Computed values

When Re substituting for Mn in barium manganese rhodium phosphide (BaMnRhP2) (I-4m2, No. 119) (on 1 of 5 sublattice sites) is calculated with PBEsol+DMFT, the largest long-lived d-shell local moment in the paramagnetic state is 0.671 Bohr magnetons and the largest instantaneous d-electron local moment is 2.088 Bohr magnetons. When Zr substituting for Hf in Hf2WCr3 (R-3m) (25% Zr) is calculated with PBEsol+DMFT, the largest long-lived d-shell local moment in the paramagnetic state is 0.172 Bohr magnetons and the largest instantaneous d-electron local moment is 2.045 Bohr magnetons. We ran PBEsol+DMFT on the (110) surface of MnCo4 intermetallic (I4/m, No. 87) (3.9 Å thin film) and found that its largest long-lived d-shell local moment in the paramagnetic state is 3.608 Bohr magnetons and its largest instantaneous d-electron local moment is 3.748 Bohr magnetons. We ran PBEsol+DMFT on the (010) surface of CoCu2Al (C2/m) (5.4 Å film) and found that its largest long-lived d-shell local moment in the paramagnetic state is 1.474 Bohr magnetons, its largest instantaneous d-electron local moment is 1.760 Bohr magnetons and its quasiparticle mass enhancement is 5.039. We ran PBEsol+DMFT on Al substituting for Fe in zirconium iron nitride (Zr3FeN) (Cmcm, No. 63) (on 1 of 6 sublattice sites) and found that its largest long-lived d-shell local moment in the paramagnetic state is 0.418 Bohr magnetons and its largest instantaneous d-electron local moment is 1.868 Bohr magnetons. We ran PBEsol+DMFT on neutral interstitial La in LaMn4Al8 intermetallic (I4/mmm, No. 139) (26 atoms per supercell) (remark: not the ground state) and found that its largest long-lived d-shell local moment in the paramagnetic state is 1.914 Bohr magnetons and its largest instantaneous d-electron local moment is 2.620 Bohr magnetons. When δ′-niobium mononitride is calculated with PBEsol+DMFT, the largest long-lived d-shell local moment in the paramagnetic state is 0.000 Bohr magnetons and the largest instantaneous d-electron local moment is 1.565 Bohr magnetons. When YRhCd4 (F-43m) is calculated with PBEsol+DMFT, the largest long-lived d-shell local moment in the paramagnetic state is 0.024 Bohr magnetons, the largest instantaneous d-electron local moment is 1.117 Bohr magnetons and the quasiparticle mass enhancement is 1.053. When the (110) surface of MnRh2Al3 intermetallic (P4/mmm, No. 123) (8.3 Å thin film) is calculated with PBEsol+DMFT, the largest long-lived d-shell local moment in the paramagnetic state is 3.071 Bohr magnetons and the largest instantaneous d-electron local moment is 3.309 Bohr magnetons. We ran PBEsol+DMFT on Cs2MnCl4Br2 (I4/mmm, No. 139) and found that its largest long-lived d-shell local moment in the paramagnetic state is 3.256 Bohr magnetons and its largest instantaneous d-electron local moment is 3.467 Bohr magnetons. We ran PBEsol+DMFT on a neutral Co vacancy in Hf2FeIr2CoGa2 (P-4m2) (32-atom cell) and found that its largest long-lived d-shell local moment in the paramagnetic state is 0.613 Bohr magnetons and its largest instantaneous d-electron local moment is 1.713 Bohr magnetons. When Mn3Pd7 intermetallic (C2/m, No. 12) is calculated with PBEsol+DMFT (remark: not the ground state), the largest long-lived d-shell local moment in the paramagnetic state is 4.038 Bohr magnetons and the largest instantaneous d-electron local moment is 4.124 Bohr magnetons. When calcium cobalt nitride (CaCo2N2) (I4/mcm, No. 140) is calculated with PBEsol+DMFT, the largest long-lived d-shell local moment in the paramagnetic state is 0.068 Bohr magnetons, the largest instantaneous d-electron local moment is 1.498 Bohr magnetons and the quasiparticle mass enhancement is 1.345. We ran PBEsol+DMFT on Ga substituting for Si (site 2 of 2) in MoSi3C4 (Pmm2) (16.7% Ga) and found that its largest long-lived d-shell local moment in the paramagnetic state is 0.592 Bohr magnetons and its largest instantaneous d-electron local moment is 1.843 Bohr magnetons. When FeCoPt5Ni3 intermetallic (Cm, No. 8) is calculated with PBEsol+DMFT, the largest long-lived d-shell local moment in the paramagnetic state is 2.703 Bohr magnetons and the largest instantaneous d-electron local moment is 2.900 Bohr magnetons. When the (001) surface of Ta4Pd intermetallic (Fmmm, No. 69) (11.1 Å thin film) is calculated with PBEsol+DMFT, the largest long-lived d-shell local moment in the paramagnetic state is 0.000 Bohr magnetons, the largest instantaneous d-electron local moment is 0.794 Bohr magnetons and the quasiparticle mass enhancement is 1.003. We ran PBEsol+DMFT on Re substituting for Mo in D019 MoCo3 (with 16.7% rhenium) and found that its largest long-lived d-shell local moment in the paramagnetic state is 0.239 Bohr magnetons and its largest instantaneous d-electron local moment is 1.765 Bohr magnetons. We ran PBEsol+DMFT on V3Mn2Fe intermetallic (P4/mmm, No. 123) and found that its largest long-lived d-shell local moment in the paramagnetic state is 0.904 Bohr magnetons and its largest instantaneous d-electron local moment is 2.019 Bohr magnetons. We ran PBEsol+DMFT on Sn substituting for Pb in Pb2FeNbO6 (I4/mmm) (1 in 6) (remark: not the ground state) and found that its largest long-lived d-shell local moment in the paramagnetic state is 4.663 Bohr magnetons and its largest instantaneous d-electron local moment is 4.695 Bohr magnetons. We ran PBEsol+DMFT on NbIrCo4 intermetallic (F-43m, No. 216) and found that its largest long-lived d-shell local moment in the paramagnetic state is 0.619 Bohr magnetons and its largest instantaneous d-electron local moment is 1.740 Bohr magnetons. When P substituting for S (next to 2 Cr, 1 Ga and 1 Ti) in titanium chromium gallium sulfide (Ti2Cr2GaS8) (Imm2, No. 44) (on 1 of 16 sublattice sites) is calculated with PBEsol+DMFT, the largest long-lived d-shell local moment in the paramagnetic state is 3.019 Bohr magnetons and the largest instantaneous d-electron local moment is 3.270 Bohr magnetons. When rhodium manganese telluride (RhMn3Te8) (R-3m, No. 166) is calculated with PBEsol+DMFT, the largest long-lived d-shell local moment in the paramagnetic state is 3.226 Bohr magnetons and the largest instantaneous d-electron local moment is 3.436 Bohr magnetons. When a neutral O vacancy in SrCuTeO6 (P312, No. 149) (27 atoms per supercell) is calculated with PBEsol+DMFT, the largest long-lived d-shell local moment in the paramagnetic state is 1.197 Bohr magnetons and the largest instantaneous d-electron local moment is 1.353 Bohr magnetons. We ran PBEsol+DMFT on Ir substituting for Fe (8-fold site) in η-Fe5Si3 (on 1 of 20 sublattice sites) and found that its largest long-lived d-shell local moment in the paramagnetic state is 1.035 Bohr magnetons and its largest instantaneous d-electron local moment is 1.964 Bohr magnetons.